With ωB97X-D3(BJ), we obtain for the gas-phase ligand exchange TaBr5 + AlH(CH3)2 → TaHBr4 + Al(CH3)2Br a Ta-H distance (new bond in the first product) of 1.72 Å, a Ta-H Mayer bond order (new bond in the first product) of 0.95, a Hirshfeld charge on the Ta in the first product of 0.47 e, a Al-Br distance (new bond in the second product) of 2.27 Å, a Al-Br Mayer bond order (new bond in the second product) of 1.12 and a Hirshfeld charge on the Al in the second product of 0.55 e.
With ωB97X-D3(BJ), we obtain for gaseous TaHF2⁻ (doublet, anion of: difluorohydridotantalum) a Ta-H distance of 1.799 Å, a Ta-F distance (center to ligand) of 1.907 Å, a F-Ta-F angle of 147 degrees, a smallest F-Ta-H angle of 106 degrees and a largest F-Ta-H angle of 107 degrees.
Calculations on gaseous TaH3⁻ (quartet, anion of: tantalum trihydride) with ωB97X-D3(BJ) yield a Ta-H distance (center to ligand) of 1.860 Å and a H-Ta-H angle of 113 degrees.
Calculations on gaseous TaHCl⁻ (triplet, anion of: chlorohydridotantalum) with ωB97X-D3(BJ) (remark: a ground state's spin is unsure) yield a Ta-H distance of 1.873 Å, a Ta-Cl distance of 2.388 Å and a Cl-Ta-H angle of 180 degrees.